With HSE06+D3(BJ), we obtain for InSbS3 in Cm a theoretical energy gap of 1.18 eV. Calculations on a (100) film of calcium copper phosphide CaCuP2 (thickness: approx. 10 Å, indexing: ordered cell, substitution: Y for outermost Ca) with DFT-HSE06 yield a theoretical energy gap of 0.00 eV. With HSE06+D3(BJ), we obtain for a sheet of Hf2ZrSnS8 in Pm (2 layers) a theoretical energy gap of 1.67 eV. With DFT-HSE06, we obtain for a (100) slab of yttrium zinc nitride Y3ZnN in Cmcm (film thickness 5.3 Å) a theoretical energy gap of 0.00 eV.